First-principles data

Task: estimate the r²SCAN result for a vanadium substitutional on titanium in TiNb$_{2}$N$_{3}$ (space group P2$_{1}$/m) (on 1 of 4 sublattice sites).
Answer: density of states within about 0.4 eV of the Fermi energy 0.348 states/eV per atom

Q: What does GGA-PBE give for Ni$_{2}$GeSi (space group P2$_{1}$/m)?
A: The cell volume per atom is 13.0 A^3/atom.